Calculated properties

Calculations on P at the Σ13 (510)[001] symmetric tilt grain boundary in bcc Mo (most stable site, one solute atom per 0.76 nm²) with r2SCAN yield a shortest P-Mo distance from the solute of 2.43 Å, a Bader charge of the P solute of -1.29 e and a Voronoi volume of the P solute of 12.3 Å³.
Calculations on P at the coincidence interface of Mo(110) with Ta-terminated WC-type TaN(0001) (most stable site, one solute atom per 1.05 nm², matched at 15:14 surface cells, rotated by 0.4°, TaN strained by 1.4% and -0.7%) with r2SCAN (remark: an idealized interface, with no sites tried inside the TaN) yield a shortest P-Mo distance from the solute of 2.59 Å, a shortest P-Ta distance from the solute of 2.73 Å, a Bader charge of the P solute of -1.11 e and a Voronoi volume of the P solute of 15.7 Å³.